Computed values

DFT-r2SCAN run on amorphous Ga-Zn mixed oxide with a molar Ga-to-Zn ratio of 1:1, 17 O atoms (those within 4 Å of the defect) at an O vacancy holding one H (charge -1; as H on metal; the missing O was bonded to 2 Ga and 2 Zn; nearest metals Ga at 1.3 Å, Zn at 1.8 Å, Zn at 2.1 Å, Zn at 3.2 Å and Zn at 3.4 Å) (remark: not checked against measurements; a learned potential made the glass; metals trap two of the electrons, and in HSE06 such forms are almost never as stable as charge +1; without the cell's charged background, about 0.2 eV higher per unit of positive charge) finished: initial-state ⟨EB(defect) − EB(no defect)⟩ for the O 1s level of the same atoms = -0.13 eV
rev-vdW-DF2//r2SCAN+rVV10 run on Si(110) with one H on every top Si atom after H→F exchange of 9.6 per nm², removal of one surface atom as SiF(g), 1.25 nm² cell (remark: not checked against measurements; an upper bound) finished: ΔE_rem (minimum over sites found, any ligands supplied by the surface) = 4.91 eV
r2SCAN-D4//ωB97X-D3(BJ) run on the gas-phase ion-pair formation e⁻ + HiPr-fmd → CH3CHNCHNHCH(CH3)2⁺ + CH3⁻ + e⁻, parent molecule: N,N'-diisopropylformamidine (remark: not checked against measurements) finished: thermochemical threshold Eth(0 K) = 8.60 eV
HISS run on an O vacancy in amorphous In-Zn oxide (In:Zn = 1:5) (remark: a learned potential made the glass; not checked against measurements; some of its traps are shallow in r2SCAN, and may ionise in a larger cell) finished: inter-sample standard deviation of the +2/0 thermodynamic charge transition level, between the lowest-energy sites of each charge state = 0.21 eV
DFT-HSE06 run on interstitial hydrogen close to the interface of SiO₂ with the (001) face of silicon (model 2), 0.4 Å into the Si from interface 2, bonded to 2 Si at charge +1, bonded to 1 Si at charge -1 (remark: one site in one model) finished: M_tot (spin) for charge state 0 = 1 Bohr magnetons, nearest-neighbor distance of the H atom, to Si, charge state 0 = 1.47 angstrom, IAO charge of the H atom, charge state 0 = -0.10 e, largest atomic Hirshfeld spin population, on Si, charge state 0 = 0.40 Bohr magnetons
r2SCAN ΔSCF run on rhombohedral perovskite LaAlO₃, Mg on the Al site, charge -1, atom: O with 1 Al at 1.84 Å, 1 Mg at 2.00 Å and 4 La at 2.46 to 2.88 Å, 2.0 Å from the defect (remark: such values missed their lab check) finished: O 1s core-level binding energy shift from the defect-free crystal = -0.51 eV, initial-state contribution to the O 1s core-level shift relative to the perfect crystal = -0.49 eV, final-state contribution to the O 1s core-level shift relative to the perfect crystal = -0.02 eV
HSE06 (partly with r2SCAN force constants) + T-matrix and Boltzmann transport run on alpha-BeO, P on the O site, neutral, 1 unpaired electron, 1e20 defects/cm³, averaged over directions (remark: the same calculation in r2SCAN missed its lab check; leaves out scattering by the defect's spin or reorientation; the change in the bonds probably reaches beyond the atoms calculated; from a small supercell, whose images affect the defect strongly) finished: lattice thermal conductivity at 300 K with defect scattering from the mass difference only = 276 W/m·K, LTC at 300 K with the defect modelled solely by changes in interatomic force constants = 159 W/m·K
B2GP-PLYP-D3(BJ)//ωB97X-D3(BJ) run on Cl⁻ formation from gaseous TiCl₃(NH₂) by electron-induced ion-pair dissociation, leaving TiCl₂(NH₂)⁺ (remark: not checked against measurements) finished: thermochemical threshold Eth(0 K) = 8.54 eV
ωB97M-V//ωB97X-D3(BJ) run on gaseous AlHBr, name: bromohydridoaluminium finished: energy of the optimised cation relative to the vertically ionised molecule = -0.91 eV, change in anion energy upon geometry optimization from the neutral structure = -0.45 eV
rev-vdW-DF2 run on MoO₂(C₂H₅)Br adsorbed on the Mo (110) facet (remark: this method missed its lab check) finished: E_f [Mo(s)/HBr(g)/CH₄(g)/H₂O(g)/H₂(g) references] = -3.27 eV
HSE06 on r2SCAN geometries (VASP) run on GaAs in F-43m, tin on an arsenic site at a coherent twin boundary (CTB) on (111), a rotation twin, charge -1, relative to its site in the bulk on the polar fault's lower-energy side (remark: not checked against measurements; uncertain by about 0.005 eV from the potential step across the fault) finished: site energy at 1.2 Å from the fault center toward the cation face (hexagonal stacking) = -0.012 eV, relative energy of the site in a cubic-stacked layer 2.1 Å from the fault centre towards the anion-terminated face = -0.002 eV
PBE0-D3(BJ)/SMD//B3LYP-D4 with no outer waters and a literature proton hydration energy run on addition of H₂O to [Ge(C₂H₄NO₂)(OH)₄]⁻ with loss of H⁺ to form [Ge(C₂H₄NO₂)(OH)₅]²⁻ in aqueous media, ligand, in any protonation state: glycinate (remark: the same calculation in ωB97M-V/SMD missed its lab check; the method's mean absolute error on like measurements is 4.1 log units) finished: ionisation constant pKa at 25 °C = 21.1
LDA on r2SCAN+rVV10 geometries run on Ge_Al substitutional defect at the 180° DW on (10-10) in wz-AlN, the zigzag inversion boundary IDB*, charge +1, one defect per 93 Å² of wall (remark: not checked against measurements; uncorrected for its images' field, which can attract the wall) finished: defect-to-DW binding energy (positive means attraction) = 0.015 eV, unsigned energy difference of the defect between the two domains = 0.000 eV
r2SCAN+rVV10 run on ZnTe in F-43m, interstitial N finished: nearest-neighbor N-Zn distance (charge state 0) = 1.94 angstrom, nearest-neighbor N-Zn distance (charge state -1) = 1.88 angstrom, nearest-neighbor N-Zn distance (charge state -3) = 1.94 angstrom
DFT-r2SCAN run on amorphous 2:1:1 indium-gallium-zinc oxide, In atom (bonded to 5 O; 3.77 Å from the defect) at interstitial H (charge -1; as H on metal; nearest metals In at 1.8 Å, Ga at 2.6 Å, Zn at 2.7 Å, Zn at 2.7 Å and In at 2.7 Å) (remark: not checked against measurements; a learned potential made the glass; usually not the lowest form at this charge; includes a lasting rearrangement of the glass; without the cell's charged background, about 0.2 eV higher per unit of positive charge; with the core hole its sign may differ) finished: In 1s binding energy shift without final-state effects, relative to the In average in the defect-free film = 0.13 eV, defect-induced initial-state shift in the In 1s binding energy of the same atom = -0.10 eV
r2SCAN molecular dynamics run on clean TiN(100) surface after addition of 5.6 F/nm², recoil ejection of F from the surface, kick along the outward normal to the F atom, which has 1 F-Ti bond to the surface and is outermost, 0.71 nm² cell at 0 K, one trajectory after a recoil of 6.625 eV (remark: the fragment may still share charge with the slab where its flight was stopped) finished: height gained by the fluorine atom after 6.85 fs = 0.53 angstrom, height gained by the fluorine atom after 14.96 fs = 1.07 angstrom, height gained by the fluorine atom after 23.1 fs = 1.51 angstrom, height gained by the fluorine atom after 34.72 fs = 2.04 angstrom, height gained by the fluorine atom after 47.89 fs = 2.58 angstrom
PBE0-D3(BJ)//ωB97X-D3(BJ) run on gas-phase dissociation SiHMe(OEt)2 → SiHMe(OEt) + OEt (remark: not checked against measurements; a structure keeps a stray imaginary mode) finished: bond dissociation energy at 0 K = 4.77 eV
binary-encounter-Bethe (BEB) theory on Hartree-Fock orbitals with an ωB97M-V threshold run on gaseous InMe(PH3), name: methyl(phosphine)indium (remark: not checked against measurements) finished: kiz (Maxwellian, Te = 2 eV) = 1.2e-15 m³/s, kiz (Maxwellian, Te = 3 eV) = 6.1e-15 m³/s, kiz (Maxwellian, Te = 5 eV) = 2.7e-14 m³/s, kiz (Maxwellian, Te = 10 eV) = 1.1e-13 m³/s
CCSD(T)//ωB97X-D3(BJ) run on gas-phase ion-pair process e⁻ + MoOCl(OH) → MoOCl⁺ + OH⁻ + e⁻ (remark: not checked against measurements; some of this molecule's thresholds have a large triples correction) finished: thermochemical threshold Eth(0 K) = 11.11 eV
r2SCAN+rVV10 run on amorphous SiO2 with 4.1 OH per nm², band of the skeletal bend at N bonded to two C and Hf (mixed with the torsion of CH3 bonded to N; torsion of CH3 bonded to C; one mode per cell) at the reacting site before the step O-H* + O-Hf(NEtMe)3* → (O)2Hf(NEtMe)2* + HNEtMe (earlier: Hf(NEtMe)4 binds at O-H and loses NEtMe as HNEtMe), 1.5 nm² cell (remark: not checked against measurements; one small patch, and a learned potential made the glass; less sure, as it couples to atoms that were held) finished: infrared intensity I⊥ (per cell, field perpendicular to the surface plane) = 15 km/mol
r2SCAN on r2SCAN+rVV10 geometries run on β-Si₃N₄(0001) surface with 6.0 NH₂ and 6.0 NH groups per nm², C atom (in C9H17HfN2; bonded to 3 H and N; one of 4 alike) of the adsorbed product of the step N-H* + HfCp(NMe2)3 → N-Hf(C5H5)(NMe2)2* + HNMe2, coverage 0.67 per nm² (remark: the product may have lower forms) finished: ground-state q_Bader(C) = 0.33 e, q_Bader(C) with the core hole (hole charge included) = -0.77 e, screening electrons gained by the adsorbate with the core hole (Bader count, which overstates charge transfer) = 0.11, CLS_max − CLS_min for C 1s over like atoms (initial state) = 0.33 eV
HSE06 on r2SCAN geometries run on amorphous InGaZnO4 (cooled at 270 K/ps), In atom (bonded to 4 O and 1 H; to 5 O without the defect; 1.78 Å from the defect) at interstitial H (charge -1; as H on metal; nearest metals Zn at 1.7 Å, In at 1.8 Å, Ga at 2.5 Å, Zn at 3.3 Å and Zn at 3.3 Å) (remark: such values missed their lab check, which had only other elements; a learned potential made the glass; usually not the lowest form at this charge; the sign means little, as η is near 1) finished: indium-115 quadrupolar coupling C_Q = -180 MHz
ωB97M-V//ωB97X-D3(BJ) run on gas-phase dissociative electron attachment e⁻ + SnMe3(acac) → SnMe3⁻ + acac, acac: acetylacetonato (remark: not checked against measurements) finished: thermochemical threshold Eth(0 K) = 1.72 eV
rev-vdW-DF2//r2SCAN+rVV10 run on SiMe3(NMe2) adsorbed on bare monoclinic ZrO2(-111), coverage 0.75 per nm², intact (remark: not checked against measurements) finished: electronic adsorption energy ΔE_ads, exothermic negative = -1.12 eV